First-principles data

At the DFT-PBE level, GeBiSbTe4 [I-4m2] shows a unit cell dimension a of 6.180 angstrom, a c of 12.15 angstrom, a ρ_calc of 6.541 g/cm^3 and a mean nearest-neighbour (NN) spacing of 3.047 angstrom.

At the Stillinger-Weber (force field) level, a 2D form of MoSe2 (remark: without LO-TO splitting) shows a top zone-centre optical mode of 403 cm⁻¹.